When LaHfBi3 (Pbcm) is calculated with r2SCAN+rVV10, the plasma frequency is 3.72 eV, the root-mean-square Fermi velocity is 6.55 ×10⁵ m/s, the resistivity–mean free path product (ρλ) is 26.6 ×10⁻¹⁶ Ω m², the minimum plasma frequency is 1.00 eV, the highest plasma frequency ωp in any direction is 4.83 eV and the product of resistivity and electron mean free path along the most favourable axis is 17.3 ×10⁻¹⁶ Ω m².

When Ti6O (Cmmm) is calculated with r²SCAN, the plasma frequency is 3.06 eV, the root-mean-square Fermi velocity is 2.78 ×10⁵ m/s, the resistivity–mean free path product (ρλ) is 15.5 ×10⁻¹⁶ Ω m², the minimum plasma frequency is 1.82 eV, the highest plasma frequency ωp in any direction is 3.75 eV and the product of resistivity and electron mean free path along the most favourable axis is 11.0 ×10⁻¹⁶ Ω m².

We ran r²SCAN on Zr2TiNi3PdAs4 (Pm) and found that its plasma frequency is 0.89 eV, its root-mean-square Fermi velocity is 1.85 ×10⁵ m/s, its resistivity–mean free path product (ρλ) is 123 ×10⁻¹⁶ Ω m², its minimum plasma frequency is 0.65 eV, its highest plasma frequency ωp in any direction is 1.05 eV and its product of resistivity and electron mean free path along the most favourable axis is 85.6 ×10⁻¹⁶ Ω m².

When CaMg4Pd2 (P4_2/mnm) is calculated with r²SCAN, the plasma frequency is 5.53 eV, the root-mean-square Fermi velocity is 7.66 ×10⁵ m/s, the resistivity–mean free path product (ρλ) is 13.2 ×10⁻¹⁶ Ω m², the minimum plasma frequency is 5.25 eV, the highest plasma frequency ωp in any direction is 6.06 eV and the product of resistivity and electron mean free path along the most favourable axis is 11.2 ×10⁻¹⁶ Ω m².

We ran r²SCAN on TiTa6Nb (Amm2) and found that its plasma frequency is 6.47 eV, its root-mean-square Fermi velocity is 4.56 ×10⁵ m/s, its resistivity–mean free path product (ρλ) is 5.70 ×10⁻¹⁶ Ω m², its minimum plasma frequency is 6.38 eV, its highest plasma frequency ωp in any direction is 6.60 eV and its product of resistivity and electron mean free path along the most favourable axis is 5.51 ×10⁻¹⁶ Ω m².

When Sr3YbMn2O8 (Amm2) is calculated with r2SCAN+U, the plasma frequency is 1.69 eV, the root-mean-square Fermi velocity is 1.56 ×10⁵ m/s, the resistivity–mean free path product (ρλ) is 59.1 ×10⁻¹⁶ Ω m², the minimum plasma frequency is 0.08 eV, the highest plasma frequency ωp in any direction is 2.11 eV and the product of resistivity and electron mean free path along the most favourable axis is 37.8 ×10⁻¹⁶ Ω m².

We ran r²SCAN on SrZnGa3 (I-4m2) and found that its plasma frequency is 4.97 eV, its root-mean-square Fermi velocity is 8.81 ×10⁵ m/s, its resistivity–mean free path product (ρλ) is 18.6 ×10⁻¹⁶ Ω m², its minimum plasma frequency is 3.57 eV, its highest plasma frequency ωp in any direction is 5.54 eV and its product of resistivity and electron mean free path along the most favourable axis is 15.7 ×10⁻¹⁶ Ω m².

When Sr3LaMg4 (P4/mmm) is calculated with r²SCAN, the plasma frequency is 3.01 eV, the root-mean-square Fermi velocity is 3.77 ×10⁵ m/s, the resistivity–mean free path product (ρλ) is 22.6 ×10⁻¹⁶ Ω m², the minimum plasma frequency is 2.19 eV, the highest plasma frequency ωp in any direction is 3.35 eV and the product of resistivity and electron mean free path along the most favourable axis is 19.0 ×10⁻¹⁶ Ω m².

We ran r²SCAN on CsPt4O8 (R-3m) and found that its plasma frequency is 0.48 eV, its root-mean-square Fermi velocity is 0.55 ×10⁵ m/s, its resistivity–mean free path product (ρλ) is 134 ×10⁻¹⁶ Ω m², its minimum plasma frequency is 0.21 eV, its highest plasma frequency ωp in any direction is 0.57 eV and its product of resistivity and electron mean free path along the most favourable axis is 100 ×10⁻¹⁶ Ω m².

We ran r²SCAN on CoPd2S2 (Ibam) and found that its plasma frequency is 2.51 eV, its root-mean-square Fermi velocity is 2.72 ×10⁵ m/s, its resistivity–mean free path product (ρλ) is 23.3 ×10⁻¹⁶ Ω m², its minimum plasma frequency is 2.43 eV, its highest plasma frequency ωp in any direction is 2.62 eV and its product of resistivity and electron mean free path along the most favourable axis is 22.5 ×10⁻¹⁶ Ω m².

We ran r²SCAN on Pd3Ag (Cmmm) and found that its plasma frequency is 6.17 eV, its root-mean-square Fermi velocity is 4.73 ×10⁵ m/s, its resistivity–mean free path product (ρλ) is 7.52 ×10⁻¹⁶ Ω m², its minimum plasma frequency is 5.83 eV, its highest plasma frequency ωp in any direction is 6.61 eV and its product of resistivity and electron mean free path along the most favourable axis is 6.40 ×10⁻¹⁶ Ω m².

When LuZrGe4 (Amm2) is calculated with r²SCAN, the plasma frequency is 4.23 eV, the root-mean-square Fermi velocity is 7.06 ×10⁵ m/s, the resistivity–mean free path product (ρλ) is 21.1 ×10⁻¹⁶ Ω m², the minimum plasma frequency is 2.52 eV, the highest plasma frequency ωp in any direction is 4.94 eV and the product of resistivity and electron mean free path along the most favourable axis is 16.2 ×10⁻¹⁶ Ω m².